{"formula": "La₃InO₆", "sg": "#148", "xc": "r²SCAN, of the electrons alone, at long wavelengths", "linear birefringence": 0.037, "optical refractive index": 2.011}
{"formula": "Gd₂ZrO₅", "sg": "#63", "xc": "HSE06, on the structure from r²SCAN, of the electrons alone, at long wavelengths", "linear birefringence": 0.046, "optical refractive index": 1.882}
{"formula": "Bi4Si3O12", "sg": "I-43d", "xc": "r²SCAN, of the electrons alone, at long wavelengths", "linear birefringence": 0.000, "optical refractive index": 1.983, "experimental value": "refractive index = 2.05 (eulytine, at 589 nm)"}
{"formula": "Zr₃GeO₈", "sg": "#215", "xc": "r²SCAN, of the electrons alone, at long wavelengths", "linear birefringence": 0.000, "optical refractive index": 2.202}